Computed values

crystal & symmetry & theory & computed maximum gap around the Fermi energy [eV] & computed energy separation between the highest filled and lowest empty states [eV] \\
\hline
PbCdSeTe & R3m & revTPSS & 1.370 & 1.370 \\